Calculated properties

Crystal; Space group; Theory; Remark; ΔH_f [eV per atom]
Hf4S7Se; Pm, #6; DFT (LDA); doubtful: it includes the strain energy of another functional's geometry; -1.65